[RPBE//r2SCAN+rVV10] β-Si3N4(0001) with 6.0 F and 6.0 NH per nm², etch step (*N)2SiF2 + HF(g) → (*N)SiF3 + *NH (HF breaking the Si-N back bond; once the site has reacted with 1 HF; the site also has a dative bond to *NH2), 1.50 nm² cell (remark: r2SCAN+rVV10 missed its lab check on barriers; other bonds change too): backward barrier = 2.81 eV
[DFT-LDA] brookite TiO2 alloyed with Si on the Ti sublattice (3 Si per 8 formula units), one special quasirandom structure, stress-free (remark: the same calculation in r2SCAN+rVV10 missed its lab check; these methods wrongly put other TiO2 phases below rutile; the brookite cell's phonons weren't tested): ΔE_tot w.r.t. the rutile-type phase = -3.6 meV per formula unit
[r2SCAN meta-GGA] polar orthorhombic ZrO2 (space group 29) with cation-site La at 6.25% and compensating O vacancies on 1.56% of the O sublattice, (001) layer strained biaxially by 0%, random alloy modelled by a single Zr30La2O63 SQS, no domain walls, long axis as 1 and polarization direction as 3, fluorite taken as the nonpolar reference (remark: not checked against measurements): stiffness coefficient C11 = 318 GPa, stiffness coefficient C22 = 351 GPa, stiffness coefficient C33 = 356 GPa, stiffness coefficient C23 = 120 GPa, stiffness coefficient C13 = 98 GPa, stiffness coefficient C12 = 123 GPa
[r2SCAN meta-GGA] Zn substituting for Al at the (101)[010] symmetric tilt grain boundary in θ-CuAl2, 4.34 solute atoms per nm² (remark: a lower structure of the clean boundary exists): minimum Zn–Cu separation = 2.43 Å, minimum Zn–Al separation = 2.62 Å, Bader charge of the Zn solute = -0.40 e, extra boundary-normal displacement of the grains compared with the clean boundary (positive = expansion) = -0.05 Å